DFT results

Compound	System	Method	Remark	Result
shorted FeCAP made of (001)-oriented Pca21 Hf0.5Zr0.5O2 and Mo(110) electrodes	8 cation planes thick, ordered alloy, bcc Mo strained to fit the film, abrupt single-domain model, polarization counted from cubic fluorite, with Nb in place of all the outermost cations and 1/2 O added for each outermost cation at its top interface, polarized toward the top interface, at the interface that the polarization points toward	r²SCAN+rVV10	not checked against measurements	distance from the film's outermost cations to the electrode's first plane 2.50 Å; buckling of the electrode's first plane 0.47 Å; Bader charge of the nearer half of the electrode 3.45 e/nm²; mean Bader charge of the film's outermost O -1.19 e; greatest height of the film's O beyond its outermost cations 1.19 Å
a shorted capacitor of polar (Pca21) Hf0.5Zr0.5O2 (001) between W(110) electrodes	8 cation planes thick, ordered alloy, bcc W strained to fit the film, abrupt single-domain model, polarization counted from cubic fluorite, with 1 O removed for each outermost cation at its top interface, polarized toward the top interface, at the interface that the polarization points toward	r²SCAN+rVV10	not checked against measurements; the film reconstructed here	distance from the film's outermost cations to the electrode's first plane 2.42 Å; buckling of the electrode's first plane 0.24 Å; Bader charge of the nearer half of the electrode -5.04 e/nm²
T-phase (P4mm) PbTiO3 (001) layer between two grounded Pt (001) contacts	17 cation planes thick, ending in TiO2, fcc Pt strained to fit the film, abrupt single-domain model, with Zr in place of all the outermost cations at its top interface, polarized toward the top interface, at the interface that the polarization points toward	r²SCAN+rVV10	not checked against measurements	distance from the film's outermost cations to the electrode's first plane 2.38 Å; buckling of the electrode's first plane 0.00 Å; Bader charge of the nearer half of the electrode -3.81 e/nm²; mean Bader charge of the film's outermost O -1.29 e; greatest height of the film's O beyond its outermost cations -0.69 Å
a shorted capacitor of wurtzite GaN (0001) between N-ended WN(0001) electrodes	8 cation planes thick, NiAs-type WN strained to fit the film, abrupt single-domain model, at the interface that the polarization points away from	r²SCAN+rVV10	not checked against measurements; an electrode reconstructed	distance from the film's outermost cations to the electrode's first plane 3.28 Å; buckling of the electrode's first plane 0.33 Å; Bader charge of the nearer half of the electrode 2.83 e/nm²; mean Bader charge of the film's outermost N -1.51 e; greatest height of the film's N beyond its outermost cations 0.73 Å
a shorted capacitor of tetragonal (P4mm) BaTiO3 (001) between RuO2-ended SrRuO3(001) electrodes	17 cation planes thick, ending in BaO, cubic perovskite SrRuO3 strained to fit the film, abrupt single-domain model, with La in place of all the outermost cations at its top interface, polarized away from the top interface, at the interface that the polarization points toward	r²SCAN+rVV10	not checked against measurements	distance from the film's outermost cations to the electrode's first plane 1.95 Å; buckling of the electrode's first plane 0.01 Å; Bader charge of the nearer half of the electrode -2.26 e/nm²; mean Bader charge of the film's outermost O -1.19 e; greatest height of the film's O beyond its outermost cations -0.14 Å
a shorted capacitor of wurtzite AlN (0001) between Nb(110) electrodes	8 cation planes thick, bcc Nb strained to fit the film, abrupt single-domain model, at the interface that the polarization points toward	r²SCAN+rVV10	not checked against measurements	distance from the film's outermost cations to the electrode's first plane 2.53 Å; buckling of the electrode's first plane 0.28 Å; Bader charge of the nearer half of the electrode -0.01 e/nm²; mean Bader charge of the film's outermost N -2.41 e; greatest height of the film's N beyond its outermost cations -0.61 Å
a shorted capacitor of wurtzite Al0.67Sc0.33N (0001) between Pt(111) electrodes	8 cation planes thick, ordered alloy with zigzag chains of the rarer cation, fcc Pt strained to fit the film, abrupt single-domain model, with 1/3 N removed for each outermost cation at its top interface, polarized toward the top interface, at the interface that the polarization points toward	r²SCAN+rVV10	not checked against measurements	distance from the film's outermost cations to the electrode's first plane 1.99 Å; buckling of the electrode's first plane 0.42 Å; Bader charge of the nearer half of the electrode -10.72 e/nm²; mean Bader charge of the film's outermost N -2.28 e; greatest height of the film's N beyond its outermost cations -1.03 Å
wurtzite Al0.67Sc0.33N(0001) film sandwiched between two Al(111) electrodes under short-circuit boundary conditions	8 cation planes thick, ordered alloy with zigzag chains of the rarer cation, fcc Al strained to fit the film, abrupt single-domain model, with 1/3 H added for each outermost cation at its top interface, polarized away from the top interface, at the interface that the polarization points away from	r²SCAN+rVV10	not checked against measurements; an electrode reconstructed	distance from the film's outermost cations to the electrode's first plane 2.60 Å; buckling of the electrode's first plane 1.02 Å; Bader charge of the nearer half of the electrode 9.35 e/nm²; mean Bader charge of the film's outermost H -1.03 e; mean Bader charge of the film's outermost N -2.28 e; greatest height of the film's H beyond its outermost cations 2.54 Å
hexagonal wurtzite AlN(0001) slab between the Al-terminated (001) surfaces of two CoAl electrodes shorted together	8 cation planes thick, CsCl-type CoAl strained to fit the film, abrupt single-domain model, at the interface that the polarization points away from	r²SCAN+rVV10	not checked against measurements	distance from the film's outermost cations to the electrode's first plane 2.55 Å; buckling of the electrode's first plane 0.16 Å; Bader charge of the nearer half of the electrode 7.91 e/nm²; mean Bader charge of the film's outermost N -2.41 e; greatest height of the film's N beyond its outermost cations 0.72 Å
ferroelectric orthorhombic (Pca2_1) ZrO2(111) sandwiched between short-circuited Si-terminated CoSi2(111) electrodes	6 cation planes thick, fluorite-type CoSi2 strained to fit the film, abrupt single-domain model, polarization counted from cubic fluorite, at the interface that the polarization points away from	r²SCAN+rVV10	not checked against measurements	distance from the film's outermost cations to the electrode's first plane 2.61 Å; buckling of the electrode's first plane 0.39 Å; Bader charge of the nearer half of the electrode 2.95 e/nm²; mean Bader charge of the film's outermost O -1.40 e; greatest height of the film's O beyond its outermost cations 1.19 Å